Pd3IrPt2Ge3 (Pm) | DFT-PBE (remark: doubtful: it includes the strain energy of another functional's geometry) | enthalpy of mixing ΔH_mix from the Pm end members PdPtGe and PdIrGe 9.603 meV per atom